B1 MgO, vacancy-Ga pair (V_{Mg}–Ga_{Mg}), charge 0, spin 1/2, about Cs symmetry, nucleus: O with 6 Mg at 2.08 to 2.14 Å, 2.93 Å from the atom with the most spin | DD-PBE0 on HSE06 geometries (remark: HSE06, which gave the structure, may spread the hole too far) | isotropic ¹⁷O hyperfine coupling a: -3.15 MHz | axial ¹⁷O hyperfine coupling b (A∥ = a + 2b): -4.78 MHz | quadrupole coupling eQVzz/h of ¹⁷O: -0.75 MHz | net spin on the atom (in its Voronoi cell): 0.025 electrons
m-ZrO2, La-C pair (La_{Zr}–C_{O}), charge +3, at a 3-fold site of O, C1 symmetry, local vibrational mode: the 2nd highest of 3, an asymmetric O-C-O stretch | HSE06 at r²SCAN's lattice (remark: its lab check passed, but had no case like this; the structure may be metastable in r2SCAN) | harmonic wavenumber: 1274 cm-1
hexagonal La2O3(0001) + 5.8 HBr/nm² (adsorbed on the bare surface), reaction HBr(g) → HBr(surface, split or whole), in-plane supercell area: 1.20 nm2 | rev-vdW-DF2//r²SCAN+rVV10 (remark: not checked against measurements; a rebuilt layer, which a real surface needn't reach) | mean reaction energy (from zero up to this coverage): -1.99 eV | mean reaction energy (from 3.3 per nm² up to this coverage): -1.76 eV
non-crystalline In–Ga–Zn oxide with [In]:[Ga]:[Zn] = 1:2:1, O atom (bonded to 1 In and 2 Ga; 2.23 Å from the defect) at interstitial H (charge -1; as a hydroxyl; nearest metals Ga at 2.4 Å, Ga at 2.5 Å, In at 3.1 Å, Ga at 3.3 Å and Ga at 3.3 Å) | LAK on r²SCAN geometries (remark: such values missed their lab check; a learned potential made the glass; metals trap two of the electrons, and in HSE06 such forms are almost never as stable as charge +1; includes a lasting rearrangement of the glass) | quadrupole coupling C_Q of ¹⁷O: 3.34 MHz
non-crystalline In–Ga–Zn oxide with [In]:[Ga]:[Zn] = 10:1:1, O atom (neighbours Ga at 1.84 Å (which has 4 O), In at 2.02 Å (6 O), In at 2.10 Å (6 O); 2.98 Å from the defect) at an O vacancy (charge 0; the missing O was bonded to 2 Ga and 1 Zn; nearest metals Ga at 1.5 Å, Ga at 1.7 Å, Zn at 2.1 Å, Ga at 3.2 Å and In at 3.5 Å) | r²SCAN with a full core hole (remark: such values missed their lab check; a learned potential made the glass; it may ionize in a larger cell) | shift of the onset of the O K-edge absorption (relative to the same atom without the defect): -0.41 eV | shift of the centroid of the O K-edge absorption (relative to the same atom without the defect): 0.41 eV
non-crystalline In–Ga–Zn oxide with [In]:[Ga]:[Zn] = 3:2:1, O atom (bonded to 1 In, 1 Ga and 1 Zn at 1.85 to 2.16 Å), quenched sample no. 5, free of defects | LAK on r²SCAN geometries (remark: such values missed their lab check; a learned potential made the glass) | quadrupole coupling C_Q of ¹⁷O: 4.22 MHz
gas-phase conversion of SiBr3F to SiBr2F2 via protonolysis by HF with release of HBr | r²SCAN-D4//ωB97X-D3(BJ) (remark: the same calculation in ωB97M-V missed its lab check on activation energies) | activation enthalpy at 298 K (from separated reactants, singlet path): 93.3 kJ/mol
Zr(CH3O)(MeCp)2(CH3) adsorbed on Si-terminated ZrSi2(021) (axes c < a < b) | detailed balance with unit sticking on optB88-vdW//rev-vdW-DF2 (remark: the same calculation in rev-vdW-DF2 missed its lab check on binding energies) | log10 of the desorption rate constant in s⁻¹ (200 °C): 4.3 | log10 of the desorption rate constant in s⁻¹ (300 °C): 6.9 | log10 of the desorption rate constant in s⁻¹ (400 °C): 8.7
Ni(CH2CHCH2)2* → Ni(CH2CHCH2)* + CH2CHCH2* on the (110) face of NiAl, Al/Ni-terminated, with 10.7 H nm⁻² preadsorbed, periodic surface cell of 0.94 square nanometres | harmonic transition-state theory on RPBE//rev-vdW-DF2 (remark: the layer rearranges into a higher form than its reference, and a lower one may exist; may be too fast, as any rise to the separated fragments isn't counted) | log10 of the reaction probability per collision from the gas (300 °C, if the layer doesn't block it): -12.2
pristine (111) facet of Au, ordered monolayer of the carboxylic acid C13H23F3O2 (R-COOH → RCOO* + ½ H2, R = 12,12,12-trifluorododecyl), coverage 3.43 molecules nm⁻², 1 per surface cell | rev-vdW-DF2 (remark: this kind of calculation missed its lab check; such tilts were far too large; without the herringbone reconstruction) | tilt of the tails from the surface normal: 51 degrees
amorphous InGaZnO4, O atom (bonded to 1 In, 1 Ga and 1 Zn; 3.22 Å from the defect) at an O vacancy with one H 2.2 Å away (charge -1; as H on metal; the missing O was bonded to 1 Ga and 2 Zn; the metals nearest to the vacant site are Zn at 1.6 Å, Ga at 1.7 Å, Zn at 1.7 Å, Zn at 2.7 Å and Zn at 3.3 Å) | HSE06 on r²SCAN geometries (remark: such values missed their lab check; a learned potential made the glass; it may ionize in a larger cell; metals trap two of the electrons, and in HSE06 such forms are almost never as stable as charge +1) | quadrupole coupling C_Q of ¹⁷O: 4.57 MHz
aqueous Si-N scission with the H3PO4/H3O⁺ pair as the etchant (Si(CH3)(OH)2-NHSiH3 cluster for SiCN), explicit solvation by 3 extra waters, 1 molar etchant in preassociated form, associative channel | ωB97M-V/C-PCM//B3LYP-D4 (remark: this method missed its lab check; in ωB97M-V/SMD it lies below a neighboring minimum, so is no barrier from that side) | Gibbs energy of the second transition state relative to the separated reactants (Si-N breaks, 25 °C): 10.9 kJ/mol